CuI (F-43m), in shear on (111) along [-1-12], other stresses relaxed by DFT (r2SCAN) -> Cauchy shear stress τ under 21% shear deformation 3.07 GPa, Cauchy shear stress τ under 24.5% shear deformation 3.60 GPa, Cauchy shear stress τ under 28% shear deformation 4.03 GPa, Cauchy shear stress τ under 29.8% shear deformation 4.15 GPa, Cauchy shear stress τ under 31.5% shear deformation 4.11 GPa
H-decorated O vacancy close to the interface of Si4O5N2 on Si(001), 0.6 Å into the amorphous Si4O5N2 from interface 1 by TASK (remark: one site in one model; shallow levels aren't counted) -> most stable defect charge state with the Fermi energy at the top of the silicon valence band 1 e, stable charge q with the Fermi energy at the bottom of the Si conduction band -1 e
the gas-phase dissociation V(OH)(OEt)3 → V(OH)(OEt)2 + OEt by PBE0-D3(BJ)//ωB97X-D3(BJ) (remark: not checked against measurements; a structure keeps a stray imaginary mode) -> bond cleavage energy at 0 K 3.31 eV
cubic InP (F-43m, No. 216), Cu on In's site at the In core of the 30° Shockley partial, Burgers vector 1/6⟨112⟩, line along ⟨110⟩, glide plane (111), core structure: glide set, with its core atoms paired along the line, one defect per 16.7 Å of line by DFT (r2SCAN) (remark: this method missed its lab check in Si) -> binding energy of the defect to the dislocation, positive for attraction, Fermi level 65% of the way from VBM to CBM, charge state 0 at the core vs -2 in the bulk 1.27 eV, E_b to the dislocation (q = 0, E_b > 0 attractive) 1.90 eV
NiAl thermal ALD (Ni(Me-amd)2/purge/Al(CH3)2Cl/purge/H2/purge) on the Al-terminated (100) surface of NiAl, doses: 10 Pa for 2 s then 100 Pa for 10 s then 100 Pa for 10 s, with 5 s purges, Me-amd: N,N'-dimethylacetamidinate by a mean-field microkinetic model on optB88-vdW//rev-vdW-DF2 (worse than guessing on published processes) (remark: this model missed its lab check; growth from the precursor alone may be false; the precursor already loosens a ligand as it lands; the model has no sink for the precursor's carbon, so any that stays limits growth; unlimited, CVD-like growth from an endless supply of gas, off the film's composition, with solid C favoured; not yet steady) -> net Al gain per ALD cycle at a substrate temperature of 100 °C 0.069 atoms/nm², net Ni gain per ALD cycle at a substrate temperature of 100 °C 2.2 atoms/nm², net Al gain per ALD cycle at a substrate temperature of 200 °C 0.12 atoms/nm², net Ni gain per ALD cycle at a substrate temperature of 200 °C 0.18 atoms/nm²
amorphous In-Ga-Zn oxide (In:Ga:Zn = 1:3:2), In atom (bonded to 5 O at 2.04 to 2.24 Å), defect-free, quenched sample 8 by LAK on r2SCAN geometries (remark: such values missed their lab check, which had only other elements; a learned potential made the glass) -> ¹¹⁵In quadrupolar coupling constant C_Q 253 MHz
aqueous conversion of [Bi(NO3)2(H2O)4]⁺ (distorted dodecahedral, singlet, ligand bound by 4 O) to [Bi(NO3)2(H2O)6]⁺ (dodecahedral, singlet, ligand bound by 2 O), balanced by liquid water; ligand, in any protonation state: nitrate by PBE0-D3(BJ)/SMD//B3LYP-D4 with no outer waters (remark: not checked against measurements) -> ΔG°(25 °C) 10.6 kJ mol⁻¹
Ru(CH2CHCHCH2)(PhEt) adsorbed on Ru(0001) precovered with 7.5 NH per nm², 1.59 nm² cell, PhEt: ethylbenzene by r2SCAN+rVV10//rev-vdW-DF2 (remark: the same calculation in rev-vdW-DF2 missed its lab check on clean surfaces; an adsorbate's ring lies on the surface, and has nearly left its metal; a bond is so stretched that an adsorbate may be little more than its pieces; the layer has a lower arrangement that the search missed) -> change in adsorption energy relative to the clean surface (positive = weaker binding) 1.92 eV